First-principles data

| Crystal | System | Method | Remark | Result |
|---|---|---|---|---|
| α-cristobalite SiO2(101) slab bearing 4.9 single silanols (≡Si-OH) per square nanometer of surface | band of the antisymmetric C-H stretch of CH3 bonded to C (2 modes per cell) at the reacting site after the step O-H* + Ru(EtCp)(dmpd) → O-Ru(EtCp)* + Hdmpd (dmpd = 2,4-dimethylpentadienyl), 1.6 nm² supercell | rev-vdW-DF2 | such values missed their lab check in r2SCAN+rVV10; the product may have lower forms | intensity-weighted ⟨ν̃_harm⟩ 3012 cm^-1 |
| silicon-I | carbon in an interstitial position next to fluorine in an interstitial position, charge -1, Cs symmetry, local vibrational mode: the 3rd highest of 3 found about its light atoms, mainly a stretch of Si-F | RPBE at r2SCAN's lattice | further local modes may be missing | harmonic mode frequency ω (64-site supercell, Brillouin zone sampled at one point) 646 cm^-1 |